θ-CuAl2 [I4/mcm], dilute Y solute by DFT-r2SCAN (remark: it replaces Al; with a chemical potential of 0.0 eV for the replaced atom) => solution energy relative to the elemental solute -0.79 eV